Task: estimate the HSE06 hybrid DFT result for Geᵢ in pseudowollastonite-type BaGeO₃ (remark: further charges may be stable).
Answer: ε(4+/2+) − Ev 1.45 eV, Ec − ε(4+/2+) 3.97 eV, ε(2+/+) − Ev 3.98 eV, Ec − ε(2+/+) 1.44 eV, ε(+/0) − Ev 4.07 eV and Ec − ε(+/0) 1.35 eV

Q: What does HSE06 hybrid DFT give for S_Cl in C₁₁H₁₆Cl₃N₅Pd (space group P1̄, No. 2) (2i site at (0.05, 0.89, 0.79))?
A: The ε(0/-) − Ev is 2.27 eV and the Ec − ε(0/-) is 1.59 eV.